Simulation summary

decomposition of adsorbed Hf(NH₂)(HF)F to adsorbed Hf(NH₂)F and adsorbed HF on Hf/N-terminated HfN(100) by rev-vdW-DF2 (remark: freeing the products takes more than this barrier; a reactant or product has no intact minimum) -> d(Hf–F) at the transition state for the bond being cleaved 3.51 Å, magnitude of the TS imaginary frequency with the slab atoms held fixed 38 1/cm, net Bader charge of the adsorbate at the transition state -0.31 e, ZPE difference between transition state and initial state 0.00 eV